LaBiFe2O6 (R3, no. 146), +2% biaxial strain parallel to (0001) by DFT-PBE => strain component in the direction normal to (0001) -1.552 %
ordered Sn0.25Si0.75C (P3m1, no. 156), +1% biaxial strain parallel to (0001) by GFN1-xTB (tight binding) => calculated bandgap 2.13 eV
NiPd (P-3m1, no. 164) by DFT-PBE => volume 13.3 Å3/atom
ordered W0.5Mo1.5IrPt (Pmm2, no. 25) by DFT-PBE => density of states within about 0.2 eV of the Fermi energy 0.524 states/eV per atom
ordered CdS0.75Se0.25 (P3m1, no. 156), (0001) in-plane biaxial strain of -1.5%, no out-of-plane cell relaxation by GLLB-SC => calculated bandgap 1.75 eV
ordered Ge0.5Si0.5O2 (P-6m2, no. 187), external pressure of 4 GPa by DFT-r2SCAN => cell length a 5.366 Å, length of lattice vector c 8.758 Å, ρ 2.504 g cm⁻³, mean distance to the closest neighbouring atom 1.616 Å, distance from germanium to the closest atom in its first coordination shell 1.696 Å, maximum first-shell Ge–neighbour separation r_max 1.697 Å
ZrTaSe2Te2 (Cm, no. 8) by PET-OMat-S (machine-learned potential) (remark: doubtful: it includes the strain energy of another functional's geometry) => formation energy from the elements -0.77 eV atom⁻¹
Sc2FeBiO6 (R3, no. 146) by MACE-MPA-0 (machine-learned potential) => bulk modulus 155 GPa
FeCo2Pt (Fm-3m, no. 225) by DFT-PBE => ρ 12.10 g cm⁻³, mean distance to the closest neighbouring atom 2.543 Å, cell length a 5.872 Å, mean distance d_avg of the 8 nearest atoms from the Pt site 2.543 Å
TlAuNP (R3m, no. 160), external pressure of 3 GPa by DFT-PBEsol => total DOS at the Fermi energy 0.570 states/eV per atom, average Fermi velocity 5.678 10⁵ m/s
CoCu3 (Pm-3m, no. 221) by DFT-r2SCAN (remark: doubtful: it includes the strain energy of another functional's geometry) => formation energy from the elements 0.14 eV atom⁻¹
rorisite (CaFCl) (P4/nmm), at 5 GPa by DFT-PBEsol => volumetric change -6.721 %